Calculated properties

Pd2Ti in #139 was studied in MS2, where its density of states within about 0.4 eV of the Fermi level equals 0.622 states/eV per atom.

The (010) face of ZnNi2SrF8 in #65 (film 10.5 angstroms in thickness) was studied in WC, where its electron affinity equals 5.14 eV.

Within r²SCAN, an As dopant on a S site (As_S) in GaCu2AgS4 in #121 (on 1 of 16 sublattice sites) is found to have a lattice constant a of 5.450 Å, a lattice constant c of 10.44 Å, a mean distance from the doped site to its 4 nearest neighbours of 2.426 Å and a change in volume per atom of 0.724 %.

A Zn dopant on a Li site (Zn_Li) in PbLiBr3 in #11 (on 1 of 6 sublattice sites) was studied in HSE06 (remark: doubtful: it includes the strain energy of another functional's geometry), where its substitution energy equals 3.41 eV.